Calculated properties

Task: estimate the RPBE on rescaled rev-vdW-DF2 geometries result for Al in place of one Si atom 0.6 Å below the Co/Si-terminated CoSi(100) surface (remark: the same calculation in rev-vdW-DF2 missed its lab check on pure metals).
Answer: impurity segregation energy, E(this site) − E(same site type 4.4 Å deep) 0.04 eV

Q: What does HSE06 on r²SCAN geometries give for interstitial He at the prismatic stacking fault on (11-20) in AlN (P63mc) (with a shift of 1/2[1-101], charge 0) (remark: not checked against measurements)?
A: The E_seg at the most favorable fault site, negative for attraction to the fault is -1.067 eV.

Task: estimate the RPBE on r²SCAN geometries result for substitutional Rh on the Cu site at the (111) extrinsic stacking fault in Cu (copper) (Fm-3m) (remark: not checked against measurements).
Answer: segregation energy at the site closest to the fault plane (negative = bound) 0.021 eV and ΔE_seg (most favorable site near the fault, negative = segregation favored) 0.008 eV

Task: estimate the PBEsol on r²SCAN geometries result for B on C's site at the antiphase boundary on (110) in SiC (F-43m) (after sliding sideways from the ideal structure, charge -1) (remark: not checked against measurements; the reference site may not be converged).
Answer: segregation energy at the site closest to the fault plane (negative = bound) -1.049 eV

Q: What does HSE06 on r²SCAN geometries (VASP) give for substitutional S on the Ge site at the I3 (T2) (0001) stacking fault in Ge (germanium) (P6_3/mmc) (charge state 0) (remark: not checked against measurements; a lower structure may be missing)?
A: The segregation energy at the site closest to the fault plane (negative = bound) is -0.110 eV.

Task: estimate the r2SCAN result for Ni solute atom at an Ru lattice site near the I2 SF on (0001) of Ru (elemental ruthenium) (P6_3/mmc) (remark: not checked against measurements).
Answer: segregation energy at the site closest to the fault plane (negative = bound) -0.217 eV

Q: What does r2SCAN give for Sb on Te's site at the intrinsic stacking fault on (111) in CdTe (F-43m) (charge -1) (remark: not checked against measurements)?
A: The dopant segregation energy at the site closest to the fault plane, taken from the side of the polar fault with the lower dopant energy, negative values meaning segregation is favored is 0.022 eV and the dopant segregation energy at the most favorable site near the fault, taken from the side of the polar fault with the lower dopant energy, negative values meaning segregation is favored is 0.006 eV.

Task: estimate the r²SCAN (VASP) result for interstitial Na at the I3 (T2) stacking fault on (0001) in Si (P63/mmc) (charge +1) (remark: not checked against measurements).
Answer: ΔE_seg (most stable site in or adjacent to the fault, < 0 if bound) 0.010 eV

Q: What does PBEsol on r²SCAN geometries give for Si substituting for N at a prismatic stacking fault (PSF) on (11-20) in GaN (gallium mononitride) (P6_3mc) (R = 1/2[1-101], q = -1) (remark: not checked against measurements)?
A: The segregation energy at the site closest to the fault plane (negative = bound) is -0.552 eV.

Task: estimate the HSE06 on r²SCAN geometries (VASP) result for C on P's site at the intrinsic stacking fault on (111) in AlP (F-43m) (charge -1) (remark: not checked against measurements; uncertain by about 0.005 eV from the potential step across the fault).
Answer: dopant segregation energy at the site closest to the fault plane, taken from the side of the polar fault with the lower dopant energy, negative values meaning segregation is favored 0.029 eV and dopant segregation energy at the most favorable site near the fault, taken from the side of the polar fault with the lower dopant energy, negative values meaning segregation is favored 0.011 eV

Q: What does PBEsol on r²SCAN geometries give for vanadium on a nickel site at an antiphase domain boundary lying on (112) in NiAl (nickel monoaluminide) (Pm-3m) (fault vector 1/2[11-1]) (remark: not checked against measurements; this method finds another magnetic state)?
A: The segregation energy at the site closest to the fault plane (negative = bound) is -0.652 eV.

Q: What does RPBE on r²SCAN geometries give for substitutional Mn on the Al sublattice at an anti-phase boundary on (112) in RuAl (ruthenium monoaluminide) (Pm-3m) (displacement vector 1/2[11-1], after lateral displacement from the ideal structure) (remark: not checked against measurements)?
A: The segregation energy at the site closest to the fault plane (negative = bound) is -0.141 eV.

Task: estimate the RPBE on r²SCAN geometries result for interstitial B atom at a coherent twin interface on the (111) plane of Pt (platinum) (Fm-3m) (remark: not checked against measurements).
Answer: E_seg at the most favorable fault site, negative for attraction to the fault -0.099 eV

Q: What does HSE06 on r²SCAN geometries give for interstitial Li at the inversion domain boundary of the type IDB* on (10-10) in ZnO (P63mc) (charge +1) (remark: not checked against measurements)?
A: The E_seg at the most favorable fault site, negative for attraction to the fault is -0.232 eV.

Q: What does BEEF-vdW on rescaled rev-vdW-DF2 geometries give for Sb_Ti in the outermost atomic layer of Ti(0001) (remark: the same calculation in rev-vdW-DF2 missed its lab check on pure metals; magnetic, but relaxed without spin; reference state: magnetic, but relaxed without spin)?
A: The impurity segregation energy, E(this site) − E(same site type 4.5 Å deep) is -1.60 eV.

Task: estimate the r2SCAN result for Be on B's site at the intrinsic stacking fault on (111) in BN (F-43m) (charge -1) (remark: not checked against measurements).
Answer: dopant segregation energy at the site closest to the fault plane, taken from the side of the polar fault with the lower dopant energy, negative values meaning segregation is favored -0.055 eV

Task: estimate the RPBE on r²SCAN geometries result for Re replacing Ta at the coherent twin interface with (112) twin plane in Ta (elemental tantalum) (Im-3m) (after shear displacement parallel to the boundary plane, starting from the ideal structure) (remark: not checked against measurements).
Answer: segregation energy at the site closest to the fault plane (negative = bound) 0.305 eV and ΔE_seg (most favorable site near the fault, negative = segregation favored) 0.060 eV

Q: What does RPBE on rescaled rev-vdW-DF2 geometries give for a single Pt-for-Si substitution in the terminating Si plane of IrSi(011) (lattice parameters b < a < c) (remark: the same calculation in rev-vdW-DF2 missed its lab check on pure metals; reference state: a whole plane shifted sideways, so it may depend on the slab's size)?
A: The impurity segregation energy, E(this site) − E(same site type 4.5 Å deep) is -1.05 eV.

Q: What does r²SCAN (VASP) give for Sn on P's site at the coherent twin boundary on (111) in GaP (F-43m) (a rotation twin, charge -1) (remark: not checked against measurements; uncertain by about 0.005 eV from the potential step across the fault)?
A: The dopant segregation energy at the site closest to the fault plane, taken from the side of the polar fault with the lower dopant energy, negative values meaning segregation is favored is -0.030 eV.

Task: estimate the r2SCAN result for Be replacing Ag at the peak of the γ-surface path for a 1/6[11-2] displacement on (111) in Ag (metallic silver) (Fm-3m) (remark: not checked against measurements).
Answer: segregation energy at the site closest to the fault plane (negative = bound) -0.021 eV and Δγ per 1% of sites (dilute random solution estimate) -1.4 mJ/m²

Q: What does r²SCAN+rVV10 on rescaled rev-vdW-DF2 geometries give for one Si atom filling a single Cu vacancy 1.0 Å beneath the Al-terminated (001) facet of CuAl2 (θ) (remark: the same calculation in rev-vdW-DF2 missed its lab check on pure metals; reference state: run without spin, though it may be magnetic)?
A: The impurity segregation energy, E(this site) − E(same site type 3.5 Å deep) is -0.28 eV.

Q: What does RPBE on r²SCAN geometries give for Se on Rh's site at the coherent twin boundary on (111) in Rh (Fm-3m) (remark: not checked against measurements)?
A: The segregation energy at the site closest to the fault plane (negative = bound) is -0.094 eV.

Task: estimate the HSE06 on r²SCAN geometries result for Mn replacing B at the coherent twin interface with (111) twin plane in BAs (boron monoarsenide) (F-43m) (twinned by rotation, not reflection, net charge -1) (remark: not checked against measurements).
Answer: dopant segregation energy at the site closest to the fault plane, taken from the side of the polar fault with the lower dopant energy, negative values meaning segregation is favored -0.098 eV